Calculated properties

Q: What does r2SCAN+rVV10 give for polar orthorhombic (Pca21) ZrO2 with Ti on 9.38% of the cation sites (stress-free, one quasi-random Zr29Ti3O64 cell, uniform polarization reversal with the polar and spacer layers swapping roles) (remark: not checked against measurements; the band's highest image may be no saddle; another path to the same state is lower)?
A: The ferroelectric switching barrier is 70.6 meV per formula unit.

Q: What does HSE06 on r2SCAN+rVV10 geometries give for wurtzite GaN alloyed with La at 8.33% of the cation sites ((0001) film under +1% biaxial strain, one quasirandom Ga₄₄La₄N₄₈ supercell, lowest of the unconstrained polarization-reversal paths found, 48 f.u. reversed) (remark: not checked against measurements)?
A: The ferroelectric switching barrier is 79.9 meV per formula unit.

Task: estimate the r2SCAN result for the polar Pca2₁ phase of Hf₀.₅Zr₀.₅O₂ with 6.25 cat.% Ti ((111) film under -1% biaxial strain, one quasirandom Hf₁₅Zr₁₅Ti₂O₆₄ supercell, lowest of the unconstrained polarization-reversal paths found, 32 f.u. reversed) (remark: not checked against measurements).
Answer: ferroelectric switching barrier 38.0 meV per formula unit

Q: What does r2SCAN+rVV10 give for wurtzite AlN alloyed with Sc at 16.7% of the cation sites (film orientation (0001), biaxial strain -2%, one Al₄₀Sc₈N₄₈ SQS, switching path: uniform, via layered hexagonal) (remark: not checked against measurements)?
A: The ferroelectric switching barrier is 493.4 meV per formula unit and the total energy change on polarization reversal with the dopant configuration frozen is 1.5 meV per formula unit.

Q: What does r2SCAN+rVV10 give for La,F-codoped polar orthorhombic Hf₀.₅Zr₀.₅O₂ (Pca2₁) with La on 12.5% of cation sites and F on 6.25% of anion sites (cell relaxed to zero stress, single Hf₁₄Zr₁₄La₄O₆₀F₄ SQS, all units switched together via the tetragonal structure) (remark: not checked against measurements; the tetragonal structure is distorted)?
A: The ferroelectric switching barrier is 47.3 meV per formula unit, the total energy change on polarization reversal with the dopant configuration frozen is 31.0 meV per formula unit and the switched charge density along c divided by two (Ps) is 41.0 μC/cm².

Q: What does r2SCAN+rVV10 give for wurtzite AlN alloyed with Y at 16.7% of the cation sites (film orientation (0001), biaxial strain 0%, one Al₄₀Y₈N₄₈ SQS, switching path: uniform, via layered hexagonal) (remark: not checked against measurements)?
A: The ferroelectric switching barrier is 399.2 meV per formula unit and the total energy change on polarization reversal with the dopant configuration frozen is 5.3 meV per formula unit.

Task: estimate the r2SCAN result for wurtzite AlN with Sc on 33.3% of the cation sites ((0001) film at +1% biaxial strain, one quasi-random Al32Sc16N48 cell, uniform polarization reversal through the layered hexagonal structure) (remark: not checked against measurements).
Answer: ferroelectric switching barrier 178.9 meV per formula unit and total energy change on polarization reversal with the dopant configuration frozen 1.3 meV per formula unit

Q: What does PBEsol give for (Mg, Zr)-codoped w-GaN with Mg on 25% and Zr on 25% of cation sites (zero stress, one Ga₂₄Mg₁₂Zr₁₂N₄₈ SQS supercell, best unconstrained minimum-energy path found for switching 48 f.u.) (remark: not checked against measurements)?
A: The ferroelectric switching barrier is 64.3 meV per formula unit.